Task: estimate the DFT-r2SCAN result for a (100)-oriented tetragonal barium scandium silicide BaScSi surface [P4/nmm, #129] (slab thickness = 11.9 Å).
Answer: mean distance to the nearest neighbour 2.957 Å, distance between the film's outermost nuclei 10.41 Å and shortest distance between two atoms 2.687 Å

Q: What does DFT-r2SCAN give for a neutral Au vacancy in LaAu2Ge2 [I4/mmm] (25-atom cell)?
A: The density of states within about 0.4 eV of the Fermi level is 0.311 states/eV per atom.

Q: What does PET-OMAD-S (machine-learned potential) give for La6SbBi3As2 [C2]?
A: The volume is 33.2 Å³/atom.

Q: What does HISS give for a (100)-oriented monoclinic Pt-Pd-Zn compound PtPdZn₄ surface [C2/m, #12] (slab thickness = 12.2 Å) (remark: doubtful: it includes the strain energy of another functional's geometry)?
A: The surface energy is 0.98 J/m2.

Task: estimate the DFT-HSE06 result for a neutral vacant Zr site (14-fold site) in triclinic magnesium zirconium nitride MgZr₆N [P-1, #2] (24-atom supercell, referenced to the pure elements) (remark: doubtful: it includes the strain energy of another functional's geometry).
Answer: formation energy 3.12 eV

Q: What does DFT-r2SCAN give for Sn on the Sb site in orthorhombic Sc₂SbSe [Pnma, #62] (1 out of 8)?
A: The density of states within about 0.4 eV of the Fermi level is 0.477 states/eV per atom.

Task: estimate the DFT-HSE06 result for a (010)-oriented monoclinic Pb₄SnSSe₄ surface [C2/m, #12] (slab thickness = 8.5 Å).
Answer: electron affinity 3.27 eV

Q: What does OFR2 give for Ir on the Si site in fluorite-type NiSi₂ (1 out of 16)?
A: The substitution energy is 0.19 eV.